First-principles data

r²SCAN+rVV10 run on Sn23.4W5.3Zn4.3O67 glass (remark: a learned potential made the glass) finished: harmonic heat capacity (500 K) = 0.433 J/(g K), harmonic heat capacity (600 K) = 0.448 J/(g K)
r²SCAN+rVV10 run on germanium-selenium-sulfur glass (28 at.% Ge, 53 at.% Se and 19 at.% S) (remark: a learned potential made the glass; this method failed its lab check; its conductivities tend to be low) finished: Allen-Feldman thermal conductivity at 300 K = 0.143 W/(m K), thermal diffusivity at 300 K = 0.113 mm²/s
r²SCAN+rVV10 run on Hf17.6Y10.9Zr6.7O64.9 glass (remark: a learned potential made the glass) finished: density = 7.441 g/cm³, Young's modulus = 142.600 GPa, mean coordination of the cations = 6.457, mean bond length = 2.175 Å, formation energy = -3.780 eV/atom
r²SCAN+rVV10 run on Si30.5Y9.1O32N28.4 glass (remark: a learned potential made the glass; this method failed its lab check; its conductivities tend to be low) finished: Allen-Feldman thermal conductivity (600 K) = 1.11 W/(m K)